Q: What does SevenNet-0+D3(BJ) (machine-learned potential) give for Y4HfSi3O14 (space group R-3m)?
A: The arithmetic mean of the Voigt and Reuss shear moduli is 101.3 GPa, the VRH Young's modulus is 263.3 GPa, the elastic stiffness c11 is 353.0 GPa, the elastic stiffness c12 is 147.4 GPa, the elastic stiffness c13 is 168.7 GPa and the elastic stiffness c33 is 295.7 GPa.

Q: What does PET-OMAD-S (machine-learned potential) give for Au8Ag (space group I4/mmm)?
A: The arithmetic mean of the Voigt and Reuss shear moduli is 22.12 GPa, the VRH Young's modulus is 63.30 GPa, the elastic stiffness c11 is 189.7 GPa, the elastic stiffness c12 is 128.4 GPa, the elastic stiffness c13 is 142.0 GPa and the elastic stiffness c33 is 172.7 GPa.

Q: What does MACE-MPA-0 (machine-learned potential) give for Ca2BiI (space group R-3m)?
A: The arithmetic mean of the Voigt and Reuss shear moduli is 9.83 GPa, the VRH Young's modulus is 25.88 GPa, the elastic stiffness c11 is 39.50 GPa, the elastic stiffness c12 is 19.66 GPa, the elastic stiffness c13 is 14.30 GPa and the elastic stiffness c33 is 36.72 GPa.

Q: What does PET-OMat-S (machine-learned potential) give for Mg4Ta2Ni3Pd3 (space group P4/mmm) (at the lattice parameters of Mg4Ta2Pd3Pt3)?
A: The arithmetic mean of the Voigt and Reuss shear moduli is 31.62 GPa, the VRH Young's modulus is 83.41 GPa, the elastic stiffness c11 is 105.2 GPa, the elastic stiffness c12 is 44.45 GPa, the elastic stiffness c13 is 75.72 GPa and the elastic stiffness c33 is 107.3 GPa.

Q: What does PET-OMat-S (machine-learned potential) give for Ir2Pt2Cu3 (space group C2/m)?
A: The arithmetic mean of the Voigt and Reuss shear moduli is 76.22 GPa, the VRH Young's modulus is 203.5 GPa, the polycrystalline Poisson's ratio ν (Hill average) is 0.335, the polycrystalline longitudinal sound velocity is 4.319 km s⁻¹, the S-wave velocity of the polycrystalline material is 2.151 km s⁻¹ and the Debye temperature derived from elastic moduli is 298.8 K.

Task: estimate the PET-MAD-S 1.6 (machine-learned potential) result for V2Nb2C3 (space group C2/m).
Answer: arithmetic mean of the Voigt and Reuss shear moduli 133.1 GPa, VRH Young's modulus 334.6 GPa, polycrystalline Poisson's ratio ν (Hill average) 0.257, polycrystalline longitudinal sound velocity 7.730 km s⁻¹, S-wave velocity of the polycrystalline material 4.420 km s⁻¹ and Debye temperature derived from elastic moduli 652.1 K

Task: estimate the PET-OMat-S (machine-learned potential) result for Mg3RhO6 (space group R-3).
Answer: arithmetic mean of the Voigt and Reuss shear moduli 53.93 GPa, VRH Young's modulus 141.8 GPa, elastic stiffness c11 210.1 GPa, elastic stiffness c12 92.83 GPa, elastic stiffness c13 90.79 GPa and elastic stiffness c33 181.3 GPa

Q: What does PET-MAD-S 1.6 (machine-learned potential) give for Hf2Rh3 (space group I4/mmm)?
A: The arithmetic mean of the Voigt and Reuss shear moduli is 47.67 GPa, the VRH Young's modulus is 130.8 GPa, the polycrystalline Poisson's ratio ν (Hill average) is 0.372, the polycrystalline longitudinal sound velocity is 4.196 km s⁻¹, the S-wave velocity of the polycrystalline material is 1.892 km s⁻¹ and the Debye temperature derived from elastic moduli is 249.0 K.

Task: estimate the DFT (PBEsol) result for ordered Ge0.2Si0.8C (space group P3m1) (at the lattice parameters of SnSi4C5).
Answer: arithmetic mean of the Voigt and Reuss shear moduli 164.0 GPa, VRH Young's modulus 367.6 GPa, elastic stiffness c11 407.5 GPa, elastic stiffness c12 60.23 GPa and elastic stiffness c13 21.94 GPa

Q: What does rev-vdW-DF2 give for ZnSb2Te (space group R3m)?
A: The arithmetic mean of the Voigt and Reuss shear moduli is 17.72 GPa, the VRH Young's modulus is 45.44 GPa, the elastic stiffness c11 is 67.07 GPa, the elastic stiffness c12 is 27.83 GPa, the elastic stiffness c13 is 19.90 GPa and the elastic stiffness c33 is 49.70 GPa.

Task: estimate the SevenNet-l3i5 (machine-learned potential) result for Li2YScTe4 (space group P-1).
Answer: arithmetic mean of the Voigt and Reuss shear moduli 20.35 GPa, VRH Young's modulus 52.51 GPa, max. Γ phonon freq. (computed cell) 238.1 1/cm, total energy with respect to the P2/m-ordered phase 29.06 meV/atom, polycrystalline Poisson's ratio ν (Hill average) 0.290 and polycrystalline longitudinal sound velocity 3.707 km s⁻¹

Task: estimate the PET-MAD-S 1.6 (machine-learned potential) result for Cd4SeSPo2 (space group Aem2).
Answer: arithmetic mean of the Voigt and Reuss shear moduli 13.48 GPa, VRH Young's modulus 36.60 GPa, max. Γ phonon freq. (computed cell) 251.3 1/cm, total energy with respect to the I-4-ordered phase 0.716 meV/atom, polycrystalline Poisson's ratio ν (Hill average) 0.358 and polycrystalline longitudinal sound velocity 3.103 km s⁻¹

Task: estimate the SevenNet-l3i5 (machine-learned potential) result for TiHf2NbO8 (space group Cm).
Answer: arithmetic mean of the Voigt and Reuss shear moduli 41.30 GPa, VRH Young's modulus 114.8 GPa, polycrystalline Poisson's ratio ν (Hill average) 0.390, polycrystalline longitudinal sound velocity 5.973 km s⁻¹, S-wave velocity of the polycrystalline material 2.536 km s⁻¹ and Debye temperature derived from elastic moduli 358.6 K

Task: estimate the EAM (force field) result for Ta3Co7MoAl (space group P3m1).
Answer: arithmetic mean of the Voigt and Reuss shear moduli 46.94 GPa, VRH Young's modulus 128.5 GPa, elastic stiffness c11 251.4 GPa, elastic stiffness c12 128.3 GPa, elastic stiffness c13 120.1 GPa and elastic stiffness c33 231.4 GPa

Q: What does MACE-MPA-0 (machine-learned potential) give for Gd2MnIr4As3 (space group P-4m2)?
A: The arithmetic mean of the Voigt and Reuss shear moduli is 42.52 GPa, the VRH Young's modulus is 116.6 GPa, the elastic stiffness c11 is 213.4 GPa, the elastic stiffness c12 is 110.8 GPa, the elastic stiffness c13 is 131.2 GPa and the elastic stiffness c33 is 188.5 GPa.

Q: What does MACE-MPA-0 (machine-learned potential) give for CoPt5Zn4 (space group P4/mmm)?
A: The arithmetic mean of the Voigt and Reuss shear moduli is 72.61 GPa, the VRH Young's modulus is 193.0 GPa, the elastic stiffness c11 is 310.0 GPa, the elastic stiffness c12 is 103.1 GPa, the elastic stiffness c13 is 154.9 GPa and the elastic stiffness c33 is 248.2 GPa.

Q: What does r2SCAN+rVV10 give for MoPt2Se5Te (space group P3m1)?
A: The arithmetic mean of the Voigt and Reuss shear moduli is 25.06 GPa, the VRH Young's modulus is 62.50 GPa, the elastic stiffness c11 is 142.0 GPa, the elastic stiffness c12 is 41.88 GPa, the elastic stiffness c13 is 24.72 GPa and the elastic stiffness c33 is 27.51 GPa.

Task: estimate the MACE-MPA-0 (machine-learned potential) result for NiCo2CuAl4 (space group R-3m).
Answer: arithmetic mean of the Voigt and Reuss shear moduli 70.08 GPa, VRH Young's modulus 185.1 GPa, elastic stiffness c11 294.7 GPa, elastic stiffness c12 123.2 GPa, elastic stiffness c13 97.93 GPa and elastic stiffness c33 320.9 GPa

Q: What does SevenNet-0 (machine-learned potential) give for ordered Cd0.5Mg0.5O (space group I-42d)?
A: The arithmetic mean of the Voigt and Reuss shear moduli is 31.33 GPa, the VRH Young's modulus is 85.33 GPa, the elastic stiffness c11 is 126.6 GPa, the elastic stiffness c12 is 93.56 GPa, the elastic stiffness c13 is 91.98 GPa and the elastic stiffness c33 is 119.0 GPa.

Q: What does PET-OMAD-S (machine-learned potential) give for Zr2TiGe2 (space group P4/mbm)?
A: The arithmetic mean of the Voigt and Reuss shear moduli is 66.47 GPa, the VRH Young's modulus is 168.6 GPa, the elastic stiffness c11 is 196.9 GPa, the elastic stiffness c12 is 84.18 GPa, the elastic stiffness c13 is 90.16 GPa and the elastic stiffness c33 is 168.5 GPa.

Task: estimate the MACE-MPA-0+D3(BJ) (machine-learned potential) result for Mg4Zn3O7 (space group R3m).
Answer: arithmetic mean of the Voigt and Reuss shear moduli 90.22 GPa, VRH Young's modulus 229.9 GPa, relative energy taking the R-3m atomic ordering with 14% unlike-species pairs as zero -0.552 meV/atom, polycrystalline Poisson's ratio ν (Hill average) 0.274, polycrystalline longitudinal sound velocity 7.610 km s⁻¹ and S-wave velocity of the polycrystalline material 4.245 km s⁻¹

Task: estimate the SevenNet-0 (machine-learned potential) result for Ni2AuIn4 (space group R-3m).
Answer: arithmetic mean of the Voigt and Reuss shear moduli 20.33 GPa, VRH Young's modulus 56.30 GPa, elastic stiffness c11 101.5 GPa, elastic stiffness c12 66.71 GPa, elastic stiffness c13 70.16 GPa and elastic stiffness c33 117.7 GPa

Q: What does MACE-MPA-0 (machine-learned potential) give for IrSi2 (space group Fm-3m)?
A: The arithmetic mean of the Voigt and Reuss shear moduli is 31.08 GPa, the VRH Young's modulus is 88.39 GPa, the elastic stiffness c11 is 219.3 GPa, the elastic stiffness c12 is 174.0 GPa, the elastic stiffness c44 is 38.40 GPa and the polycrystalline Poisson's ratio ν (Hill average) is 0.422.

Q: What does SevenNet-l3i5+D3(BJ) (machine-learned potential) give for Cu2ZnGeS2Te2 (space group C2)?
A: The arithmetic mean of the Voigt and Reuss shear moduli is 18.18 GPa, the VRH Young's modulus is 49.90 GPa, the polycrystalline Poisson's ratio ν (Hill average) is 0.373, the polycrystalline longitudinal sound velocity is 4.052 km s⁻¹, the S-wave velocity of the polycrystalline material is 1.826 km s⁻¹ and the Debye temperature derived from elastic moduli is 218.0 K.

Task: estimate the PET-OMat-S (machine-learned potential) result for KNa2Au3AsP (space group P1).
Answer: arithmetic mean of the Voigt and Reuss shear moduli 8.52 GPa, VRH Young's modulus 23.18 GPa, max. Γ phonon freq. (computed cell) 333.6 1/cm, total energy with respect to the R3m-ordered phase 0.911 meV/atom, polycrystalline Poisson's ratio ν (Hill average) 0.361 and polycrystalline longitudinal sound velocity 2.431 km s⁻¹

Q: What does SevenNet-l3i5 (machine-learned potential) give for Mg3WPt12 (space group P4/mmm)?
A: The arithmetic mean of the Voigt and Reuss shear moduli is 70.92 GPa, the VRH Young's modulus is 191.5 GPa, the elastic stiffness c11 is 287.4 GPa, the elastic stiffness c12 is 179.2 GPa, the elastic stiffness c13 is 177.6 GPa and the elastic stiffness c33 is 271.1 GPa.

Task: estimate the PET-OMat-S (machine-learned potential) result for Cu9InSn2 (space group P4/mmm).
Answer: arithmetic mean of the Voigt and Reuss shear moduli 31.65 GPa, VRH Young's modulus 86.10 GPa, elastic stiffness c11 127.0 GPa, elastic stiffness c12 89.98 GPa, elastic stiffness c13 90.62 GPa and elastic stiffness c33 127.2 GPa

Q: What does Stillinger-Weber (force field) give for Cd4HgZnS6 (space group P3m1)?
A: The arithmetic mean of the Voigt and Reuss shear moduli is 37.61 GPa, the VRH Young's modulus is 95.40 GPa, the elastic stiffness c11 is 122.5 GPa, the elastic stiffness c12 is 43.29 GPa, the elastic stiffness c13 is 39.93 GPa and the elastic stiffness c33 is 126.4 GPa.

Q: What does PET-OMat-S (machine-learned potential) give for RuFeIr6 (space group P4/mmm)?
A: The arithmetic mean of the Voigt and Reuss shear moduli is 191.2 GPa, the VRH Young's modulus is 454.9 GPa, the polycrystalline Poisson's ratio ν (Hill average) is 0.190, the polycrystalline longitudinal sound velocity is 5.092 km s⁻¹, the S-wave velocity of the polycrystalline material is 3.151 km s⁻¹ and the Debye temperature derived from elastic moduli is 428.0 K.

Task: estimate the MACE-MPA-0 (machine-learned potential) result for CdSbS2Cl (space group C2/m).
Answer: arithmetic mean of the Voigt and Reuss shear moduli 14.59 GPa, VRH Young's modulus 36.46 GPa, polycrystalline Poisson's ratio ν (Hill average) 0.249, polycrystalline longitudinal sound velocity 3.164 km s⁻¹, S-wave velocity of the polycrystalline material 1.828 km s⁻¹ and Debye temperature derived from elastic moduli 205.6 K

Task: estimate the PET-OMat-S (machine-learned potential) result for Pd3Co2In2 (space group C2/m).
Answer: arithmetic mean of the Voigt and Reuss shear moduli 38.05 GPa, VRH Young's modulus 104.0 GPa, polycrystalline Poisson's ratio ν (Hill average) 0.366, polycrystalline longitudinal sound velocity 4.223 km s⁻¹, S-wave velocity of the polycrystalline material 1.940 km s⁻¹ and Debye temperature derived from elastic moduli 260.2 K

Task: estimate the MACE-MPA-0 (machine-learned potential) result for Cu2HfSSe2 (space group C2/m).
Answer: arithmetic mean of the Voigt and Reuss shear moduli 20.39 GPa, VRH Young's modulus 52.99 GPa, polycrystalline Poisson's ratio ν (Hill average) 0.300, polycrystalline longitudinal sound velocity 3.290 km s⁻¹, S-wave velocity of the polycrystalline material 1.759 km s⁻¹ and Debye temperature derived from elastic moduli 212.7 K